Calculated properties

HSE06 run on WIr2In (P4/mmm), (110) slab, film 12.1 angstroms in thickness finished: work function = 4.6 eV
PET-OMat-S (machine-learned potential) run on VRu3Ge2 (P4/mmm), (101) slab, film 11.3 angstroms in thickness finished: surface energy = 1.8 J/m2